First-principles data

Sn diffusion along the Σ11 (113)[1-10] symmetric tilt grain boundary in fcc Rh by DFT (PBEsol) (remark: the same calculation in r2SCAN missed its lab check) → energy of substitutional Sn relative to the lowest-energy Sn configuration there 0.00 eV, relative energy of the substitutional Sn–vacancy pair on Rh sites, referenced to the most stable Sn state there 1.13 eV
Sn diffusion along the Rh(111)/Ti-terminated TiN(111) coincidence interface, 16:13 lattice match, 13.9° rotation, strains of -0.4% and -0.4% in TiN by DFT (PBEsol) (remark: the same calculation in r2SCAN missed its lab check; an idealized interface) → energy of substitutional Sn relative to the lowest-energy Sn configuration there 0.00 eV
tin diffusing along a symmetric Σ3 (112)[1-10] tilt grain boundary in BCC molybdenum by RPBE (remark: the same calculation in r2SCAN missed its lab check) → energy of substitutional Sn relative to the lowest-energy Sn configuration there 0.00 eV, relative energy of the substitutional Sn–vacancy pair on Mo sites, referenced to the most stable Sn state there 1.89 eV